First-principles data

Ti4TaC4 (space group No. 12); DFT-r2SCAN; mean atomic volume: 12 A^3/atom
RbInTe (space group No. 63); r²SCAN+rVV10; calculated VBM–CBM gap: 0.0 eV
HfTa2N4 (space group No. 63), point defect V(N)^0; DFT-r2SCAN; change in total cell magnetization due to one vacancy: 0.00 μB
Y8Sc23VO48 (space group No. 3); DFT-r2SCAN; shear modulus μ: 79 GPa; Young's modulus (Y): 207 GPa
(100)-oriented MgZnSi2As4 surface (space group No. 82); DFT-r2SCAN; r²SCAN adsorption energy E_ads of molecularly adsorbed H2: -0.10 eV
(10-11)-oriented LiAgTiF6 surface (space group No. 163); DFT-r2SCAN; γ_surf: 0.3 J/m²
AgCuInGaTe4 (space group No. 82); r²SCAN+rVV10; mean atomic volume: 30 A^3/atom
wolframite-type manganese molybdate, element: O, face: (1 0 0); r²SCAN+U; formation energy of a surface O vacancy: 2.79 eV
(101)-oriented γ-zirconium monohydride surface; DFT-r2SCAN; γ_surf: 1.6 J/m²
Zn8In8SbP7S8 (space group No. 1); DFT-HSE06; formation energy per atom: -0.6 eV/atom
HgCd4Ga2Se8 (space group P2); r²SCAN+rVV10; mean atomic volume: 27 A^3/atom
SnGe7Te8 (space group R3m); r²SCAN+rVV10; bulk elastic modulus: 36 GPa